compound	symmetry	system	method	result
WMo3Se2Te6	Pm	+0.5% biaxial strain in the (001) plane	rev-vdW-DF2	lattice constant a 6.045 Å; lattice constant b 3.495 Å; lattice constant c 13.85 Å; density 7.916 g/cm³; mean distance to the nearest neighbour 2.642 Å; shortest distance from Se to its first shell of neighbours 2.546 Å
PdNi3Ge4	Pm	-2.4% biaxial strain in the (010) plane, other dimensions held	PET-OMat-S (machine-learned potential)	energy relative to the unstrained cell 15.25 meV/atom; mean in-plane stress, positive in tension -7.470 GPa